Calculated properties

Calculations on the (001) surface plane of Ca8Mg2Rh in C2/m (13.4 Å thin film) with GGA-PBEsol yield a γ_surf of 0.55 J/m2.